the gas-phase ion-pair formation e⁻ + Mo(CO)2(PH3) → Mo(CO)(PH3)⁻ (rearranged) + CO⁺ + e⁻ was studied in ωB97M-V//ωB97X-D3(BJ) (remark: not checked against measurements), where its Eth (thermochemical, 0 K) equals 14.31 eV.